DFT results

Calculations on an O atom (of a hydroxyl; neighbours Ga at 1.87 Å (which has 4 O), In at 2.19 Å (5 O); H at 0.999 Å; 1.0 Å from the defect) at interstitial H (charge +1; as a hydroxyl; nearest metals Ga at 2.4 Å, In at 2.6 Å, Ga at 2.7 Å, Ga at 2.9 Å and Ga at 3.0 Å) in amorphous InGaO_x (In/Ga = 1/5) with r²SCAN (remark: not checked against measurements; a learned potential made the glass; without the cell's charged background, about 0.2 eV higher per unit of positive charge; with the core hole its sign may differ) yield an O 1s BE shift (initial state only) vs. mean O BE of the defect-free film of 0.72 eV and a ΔEB(O 1s, initial state) with respect to the same site in the defect-free cell of 0.84 eV.